Si–C acid hydrolysis by H3O⁺(aq) in SiC or SiCO modeled as a Si(OH)3-CH(SiH3)2 cluster, 1 M etchant, +3 explicit H2O, dissociative route by LC-ωPBE-D3(BJ)/SMD//B3LYP-D4 (remark: this method missed its lab check; probably too high, as the hydronium must stay beside the bond) → Gibbs free energy of the reactant complex relative to the separated reactants at 25 °C 30.6 kJ mol⁻¹, ΔG‡ of the first step (H transfer) measured from the separated reactants at 25 °C 179.5 kJ mol⁻¹, free energy of INT1 (bond still intact) relative to isolated reactants at 25 °C 159.6 kJ mol⁻¹, Gibbs energy of the second transition state relative to the separated reactants (Si-C breaks, 25 °C) 170.7 kJ/mol, G_rel of Int2 (bond cleaved without replacement, T = 25 °C, isolated reactants as zero) 134.7 kJ mol⁻¹, free energy of the product complex with respect to the isolated reactants at 25 °C -37.0 kJ mol⁻¹
solid W(C5Me5)(C4H6)(NO) (C4H6 has SMILES C=CC=C), molecular solid, P21/c, 4 f.u. per primitive cell, assumed isostructural with the molybdenum analogue by rev-vdW-DF2 → crystal density 1.974 g/cc, unique-axis length 13.233 angstrom
rhombohedral TiBaO3, B replacing O, under the most favourable growth conditions for the dopant, Δμ_B = -0.75 eV and Δμ_O = -4.62 eV relative to the elemental phases by r2SCAN with HSE06 band edges (remark: a lower state may be missing; not checked against measurements) → E_f(q = +1, EF = E_VBM) 1.09 eV
CH2 adsorbed on the Ir(111) surface precovered with 3.9 × 10^14 C atoms/cm², slab cell with a surface area of 1.03 nm² by r2SCAN+rVV10//rev-vdW-DF2 (remark: the same calculation in rev-vdW-DF2 missed its lab check on clean surfaces; an adsorbed state may be short-lived; the search may have missed a lower arrangement of the layer) → formation energy referenced to gas-phase CH4 and H2 0.94 eV, change in E_ads with respect to the pristine surface (positive = less strongly bound) 0.30 eV
α-quartz SiO2, vanadium replacing Si, charge -1, spin 1, about C2 symmetry, nucleus: Si with 4 O at 1.58 to 1.63 Å, 3.16 Å from the atom with the most spin, mean of 2 alike, the higher in isotropic coupling's size of 2 such by HSE (remark: the isotropic part lacks core polarization) → isotropic hyperfine interaction with the ²⁹Si nucleus -6.33 MHz, silicon-29 dipolar hyperfine coupling constant (A∥ − A_iso)/2 -0.77 MHz
4H-SiC in P6_3mc, O replacing C complexed with a vacant C site, 4H polytype, charge +1, spin 1/2, on the hexagonal site of C and the quasi-cubic site of C, about Cs symmetry, nucleus: Si with 3 C at 1.87 to 1.91 Å and 1 Si at 2.62 Å, with the most spin, mean of 2 alike by HSE (remark: the isotropic part lacks core polarization) → isotropic hyperfine interaction with the ²⁹Si nucleus -221 MHz, silicon-29 dipolar hyperfine coupling constant (A∥ − A_iso)/2 -30.1 MHz
bare W(110), ordered monolayer of the thiol C2H6S (R-SH → RS* + ½ H2, R = ethyl), 4.04 molecules per nm², 2 per cell by optB88-vdW on rev-vdW-DF2 geometries (remark: not checked against measurements) → reaction energy per molecule relative to the uncoated surface and gas-phase molecules (negative = favorable) -2.47 eV
SiI3N(C(CH3)(NCH3))(CH3)/Si-terminated CoSi2(111) by r2SCAN+rVV10//rev-vdW-DF2 (remark: the same calculation in rev-vdW-DF2 missed its lab check; a lower, chelated state may have been missed) → energy of adsorption (negative = exothermic) -0.87 eV, E_form relative to CH4, NH3, SiH4, HI and H2 gases 1.47 eV
gas-phase reaction InCl2(OH) → InCl(OH) + Cl by ωB97M-V//PBE0-D3(BJ) (remark: not checked against measurements) → bond dissociation energy at 298 K (as an enthalpy) 366.0 kJ mol⁻¹, ΔrG (298 K, 1 bar) 327 kJ mol⁻¹, ΔrG (500 K, 1 bar) 299 kJ mol⁻¹, ΔrG (700 K, 1 bar) 272 kJ mol⁻¹
hafnon (HfSiO4), Sn replacing Hf, charge 0, atom: Si with 4 O at 1.62 to 1.63 Å, 3.6 Å from the defect by r2SCAN ΔSCF (remark: such values missed their lab check; the frozen core may make Si's shifts 10 to 20% too large) → EB(Si 2p) − EB(Si 2p, perfect crystal) 0.07 eV, Si 2p initial-state CLS vs. defect-free bulk 0.08 eV, screening contribution to the Si 2p binding-energy shift with respect to the pristine crystal -0.01 eV
2H-MoTe2, In replacing Mo by r2SCAN+rVV10 with HSE06 band edges (remark: a charge may not be stable; such peaks were too low in GaN; this method missed its lab check on levels) → PL band maximum ħω_max for radiative capture of a CBM electron in charge state 0 0.54 eV
I loss from TiI4* to form TiI3* and I* on the Si-terminated (111) facet of C54-type TiSi2 already bearing 10.3 Cl adatoms per nm², slab cell with a surface area of 1.36 nm² by harmonic transition-state theory on r2SCAN+rVV10//rev-vdW-DF2 (remark: the same calculation in rev-vdW-DF2 missed its lab check on clean surfaces' barriers; the layer has a lower arrangement that the search missed; the surface itself rearranges; counts from the reactant's rearranged layer; the top may be too high, as its layer is in a higher form than the reactant's; may include a further rebuilding of the surface; may be too fast, as any rise to the separated fragments isn't counted) → log10 of the reactive sticking coefficient at 300 °C, neglecting site blocking by the layer -13.4
Ta in Im-3m, interstitial H atom, P_H2 = 1 bar, solid solution only, compounds not considered by RPBE on rescaled r2SCAN geometries (remark: beyond the dilute limit, so only a formal value) → common logarithm of the equilibrium H-to-host atom ratio in solid solution at 100 °C 0.1, common logarithm of the equilibrium H-to-host atom ratio in solid solution at 400 °C -1.2, common logarithm of the equilibrium H-to-host atom ratio in solid solution at 800 °C -1.9
free-standing α-Al2O3(10-10) slab (corundum, R-3c) with 12 cation layers, hkl in the 4.8 × 4.8 × 13.0 Å cell setting, 3 HCl/62 Å² adsorbed on each face by r2SCAN on r2SCAN+rVV10 geometries (remark: not checked against measurements) → surface energy γ (mean of both faces, relative to the crystal and free HCl at 0 K) 0.85 J m⁻², total energy referenced to the bulk alpha phase (corundum structure, R-3c) and isolated HCl molecules (T = 0 K) 136.1 meV per cation, energy of adsorption on the initially bare film, per HCl (negative when energetically favoured) -1.986 eV
a-SiOₓ (x = 1.5, Si44O66 model), reaction Si-O + HF → Si-F + H-O of one molecule with one Si-O bond, one Si–O–Si linkage of 136° picked for low TS energy, reacting bond 1.65 Å, with 3 O and 1 Si on the attacked Si and 2 Si on the leaving O by rev-vdW-DF2 on r2SCAN+rVV10 geometries (remark: not checked against measurements; the glass is a bond-switching model) → ΔE(free molecule + empty glass → pre-reaction complex) -0.34 eV
gaseous WCl2(NH2), name: amidodichlorotungsten by ωB97M-V without VV10//ωB97X-D3(BJ) → dipole moment μ 3.20 D
TaH2 in Fm-3m, r2SCAN-relaxed structure by PBEsol + Boltzmann transport with a constant mean free path (remark: the same calculation in r2SCAN missed its lab check) → normal Hall coefficient at 295 K (low field, negative for n-type conduction) -1.72 ×10⁻¹⁰ m³/C
Pca2_1 Hf0.5Zr0.5O2:(La,Si) with 12.5% La and 6.25% Si on the cation sublattice and 3.12% charge-compensating V_O on the O sublattice, zero stress, one Hf13Zr13La4Si2O62 special quasirandom structure (SQS) by r2SCAN+rVV10 → ECN of Si 4.3, mean bond length of silicon atoms 1.690 angstrom, ECN of O 2.9, mean bond length of oxygen atoms 2.077 angstrom
Ti at the coincidence interface of Cu(111) with C-terminated 3C-SiC(-1-1-1), one solute atom per 0.72 nm², matched at 13:9 surface cells, rotated by 13.9°, SiC strained by -1.4% and -1.4% by r²SCAN (remark: not checked against measurements; an idealized interface, with no sites tried inside the SiC) → segregation energy at the most stable site, relative to a substitutional site in bulk Cu (negative = favorable segregation) -1.97 eV
amorphous GaZnO_x (Ga/Zn = 1/5), Zn atom (bonded to 4 O at 1.94 to 2.02 Å), defect-free quenched configuration #1 by r2SCAN with semicore states (remark: such values missed their lab check; a learned potential made the glass) → ⁶⁷Zn quadrupole coupling C_Q (eQV_zz/h) -13.5 MHz
the aqueous oxidation of the Si-Si bond of SiF3-SiH3 (a cluster model of silicon) by peracetic acid, 3 further explicit waters, etchant at 1 mol/L, multistep oxidation by ωB97M-V/SMD//B3LYP-D4 (remark: this method missed its lab check) → electronic energy ΔE of the prereaction complex referenced to the free reactants -31.7 kJ mol⁻¹, ΔE_elec of TS1 (Si–O formation, H transfer) vs. separated reactants -17.0 kJ mol⁻¹, electronic energy ΔE of the addition intermediate referenced to the free reactants -34.5 kJ mol⁻¹, electronic energy of the second transition state relative to the separated reactants (Si-O forms, Si-Si breaks, O-O breaks and H transfer) -5.1 kJ/mol, Eel(product complex) − Eel(separated reactants) -592.6 kJ mol⁻¹
clean Ge-terminated Si(001)-(2×1), reaction Si2H6(g) → Si2H5* + H* (dissociative adsorption) at the two atoms of one dimer (bare Ge and bare Ge), in-plane supercell area 2.36 nm² by r2SCAN+rVV10 (remark: this method missed its lab check on barriers) → activation energy from the adsorbed state 0.50 eV, saddle-point energy relative to the separated reactants -0.07 eV, backward reaction barrier 1.77 eV, overall reaction barrier, maximum energy rise from any state to a subsequent state 0.50 eV
Ag5Sr in P6/mmm by r2SCAN with spin–orbit coupling (remark: not checked against measurements) → square of the intraband plasma energy along the a axis 29.7 eV², squared Drude plasma frequency (ħω_p)² along c 66.0 eV²
a free-standing (110) film of 8 cation layers cut from polar orthorhombic (Pca21) Hf0.5Zr0.5O2, polar axis c, Hf and Zr in alternate planes, 2×1 cell, bare by r2SCAN+rVV10 (remark: not checked against measurements; the k-mesh can miss a band edge) → E_vac − E_CBM(bulk) averaged over both faces 1.57 eV